Compound, Symmetry, System, Functional, Remark, Result
Si (Fd-3m) with B on 1.56% of the Si sites (7.7×10²⁰ cm⁻³), -, "periodic array of neutral dopants, at the undoped r2SCAN lattice, no spin-orbit coupling", r2SCAN meta-GGA, not checked against measurements, "dopant scattering potential for holes (rms matrix element times cell volume, between states 0.58 Å⁻¹ apart and 0.29 eV from the band edge) 30 eV Å³"
low-cristobalite SiO2(101) with 4.9 F per nm², -, "ligand transfer F* + HI → I* + HF, which hands I to a top Si atom (originally bonded to 3 O and 1 F), simulation cell with a 1.63 nm² cross-section parallel to the surface", transition-state theory on ωB97M-V//r2SCAN+rVV10 with a CCSD(T) cluster correction, r2SCAN+rVV10 missed its lab check on barriers, "log10 of the rate of crossing the barrier in s⁻¹ (from the gas at 1 Torr, per free site, 150 °C) -22.0; log10 of the rate of crossing the barrier in s⁻¹ (from the gas at 1 Torr, per free site, 250 °C) -17.3; log10 of the rate of crossing the barrier in s⁻¹ (from the gas at 1 Torr, per free site, 350 °C) -14.1; log10 of the rate constant of crossing the barrier in s⁻¹ (from the adsorbed state, 150 °C) -15.1; log10 of the rate constant of crossing the barrier in s⁻¹ (from the adsorbed state, 250 °C) -10.0; log10 of the rate constant of crossing the barrier in s⁻¹ (from the adsorbed state, 350 °C) -6.6"
the gas-phase dissociative electron attachment e⁻ + Pt(CO)2(PF3) → Pt(CO)(PF3)⁻ + CO, -, -, r2SCAN-D4//ωB97X-D3(BJ), not checked against measurements, thermochemical threshold energy at 0 K 0.24 eV
gas-phase reaction InF3(CO) → InF3 + CO, -, -, PBE0-D3(BJ), -, In-C distance to the leaving ligand in the reactant 2.510 Å; total Wiberg-Mayer bond order to the leaving ligand 0.36; relaxed force constant of the bond that breaks 40 N/m; Bader charge on the leaving ligand in the reactant 0.09 e; electronic dissociation energy to unrelaxed fragments 54 kJ/mol
tetragonal barium titanate, P4mm, Fe-for-Ti substitution (FeTi), DD-RSH-CAM, the perfect host is probably unstable at 0 K, "distance from the Fe atom to its nearest neighbour, O (charge +2) 1.89 Å; displacement of the Fe atom from the lattice site (charge +2) 0.33 Å; distance from the Fe atom to its nearest neighbour, O (charge +1) 1.96 Å; displacement of the Fe atom from the lattice site (charge +1) 0.29 Å; distance from the Fe atom to its nearest neighbour, O (charge 0) 1.95 Å; displacement of the Fe atom from the lattice site (charge 0) 0.13 Å"
carbon–yttrium neutral-atom pair in isolation, -, "lowest state found, head-on (180° c.m. scattering), c.m. energies", scalar-relativistic MP2, not checked against measurements, distance of closest approach (at 1 eV) 1.426 Å; distance of closest approach (at 3 eV) 1.361 Å; distance of closest approach (at 10 eV) 1.221 Å; distance of closest approach (at 30 eV) 1.044 Å; distance of closest approach (at 100 eV) 0.818 Å; distance of closest approach (at 300 eV) 0.603 Å
clean Cu(100) single-crystal surface, -, "ordered monolayer of the alkyne C10H18 (R-C≡CH → RCC* + ½ H2, R = octyl), molecular coverage 4.51 nm⁻², 2 per periodic cell", rev-vdW-DF2, this kind of calculation missed its lab check; such changes were mostly too negative, change in work function on coating -1.75 eV
gas-phase reaction Al(CH3CH(CH3)O)(CH3)2 + cyclo[OSiH2OSiH2OSiH2] → Al(OSiH2OSiH2OSiH2OCH(CH3)2)(CH3)2, -, second reactant: a molecular model of a siloxane ring of three Si; surface modeled: silica, r2SCAN-D4//ωB97X-D3(BJ), "not checked against measurements; the new group bends back onto the metal, which a surface may not allow; the bond is only partly broken in the product", reaction enthalpy at 298 K -124.8 kJ/mol